Computed values

Task: estimate the PBEsol on HSE06 geometries result for substitutional magnesium on the gallium site in monoclinic gallium oxide (charge +1, spin 1, on the Ga site with 6 O at a mean 2.00 Å, about C1 symmetry, nucleus: Ga with 4 O at 1.81 to 1.90 Å, 3.34 Å from the atom with the most spin) (remark: the isotropic part lacks core polarization).
Answer: isotropic hf interaction constant a of ⁶⁹Ga -26.5 MHz and dipolar hyperfine coupling T(⁶⁹Ga) (A∥ = A_iso + 2T) -0.65 MHz

Task: estimate the r2SCAN on HSE06 geometries result for a hydrogen interstitial defect adjacent to the indium vacancy in IGZO (P2/m) (Ga and Zn ordered in rows, charge -1, spin 1/2, on the In site with 6 O at a mean 2.19 Å, about Cs symmetry, nucleus: Ga with 5 O at 1.87 to 2.17 Å, 4.8 Å from the atom with the most spin, mean of 2 alike) (remark: the isotropic part lacks core polarization; in a test radical the isotropic part was over 25% off the all-electron value).
Answer: isotropic hf interaction constant a of ⁶⁹Ga -7.92 MHz and dipolar hyperfine coupling T(⁶⁹Ga) (A∥ = A_iso + 2T) 0.31 MHz

Q: What does PBEsol on HSE06 geometries give for substitutional nitrogen on the oxygen site adjacent to substitutional gallium on the silicon site in quartz (silica) (P3₂21) (charge 0, spin 1, about C1 symmetry, nucleus: Ga with 3 O at 1.76 to 1.77 Å and 1 N at 2.00 Å, part of the defect, 2.0 Å from the atom with the most spin) (remark: the isotropic part lacks core polarization)?
A: The isotropic hf interaction constant a of ⁶⁹Ga is -48.3 MHz and the dipolar hyperfine coupling T(⁶⁹Ga) (A∥ = A_iso + 2T) is 1.13 MHz.

Q: What does PBEsol on HSE06 geometries give for the nitrogen self-interstitial adjacent to substitutional boron on the gallium site in wurtzite gallium nitride (P6₃mc) (charge +1, spin 1, about Cs symmetry, nucleus: Ga with 4 N at 1.90 to 1.96 Å, 2.74 Å from the atom with the most spin, mean of 2 alike) (remark: the isotropic part lacks core polarization)?
A: The isotropic hf interaction constant a of ⁶⁹Ga is 72.3 MHz and the dipolar hyperfine coupling T(⁶⁹Ga) (A∥ = A_iso + 2T) is 11.8 MHz.

Task: estimate the r2SCAN on HSE06 geometries result for interstitial C in zinc-blende GaAs (F-43m) (charge 0, spin 1, about Cs symmetry, nucleus: Ga with 1 C at 1.97 Å and 3 As at 2.43 to 2.54 Å, 1.97 Å from the atom with the most spin, the lower in isotropic coupling's size of 2 such) (remark: the isotropic part lacks core polarization; in a test radical the isotropic part was over 25% off the all-electron value).
Answer: isotropic hf interaction constant a of ⁶⁹Ga 88.0 MHz and dipolar hyperfine coupling T(⁶⁹Ga) (A∥ = A_iso + 2T) 3.62 MHz

Task: estimate the r2SCAN on HSE06 geometries result for a hydrogen interstitial defect in zinc-blende gallium phosphide (F4̄3m) (charge 0, spin 1/2, about C3v symmetry, nucleus: Ga with 4 P at 2.35 to 2.38 Å and 1 H at 2.53 Å, 3.9 Å from the atom with the most spin, mean of 3 alike) (remark: this charge is never the stable one; the isotropic part lacks core polarization; in a test radical the isotropic part was over 25% off the all-electron value).
Answer: isotropic hf interaction constant a of ⁶⁹Ga 239 MHz and dipolar hyperfine coupling T(⁶⁹Ga) (A∥ = A_iso + 2T) 8.47 MHz

Task: estimate the PBEsol on HSE06 geometries result for an iron interstitial defect adjacent to substitutional gallium in diamond cubic silicon (Fd3̄m) (charge +1, spin 2, about Cs symmetry, nucleus: Ga with 4 Si at 2.34 to 2.49 Å and 1 Fe at 2.43 Å, part of the defect, 2.43 Å from the atom with the most spin) (remark: the isotropic part lacks core polarization).
Answer: isotropic hf interaction constant a of ⁶⁹Ga -10.1 MHz and dipolar hyperfine coupling T(⁶⁹Ga) (A∥ = A_iso + 2T) -4.32 MHz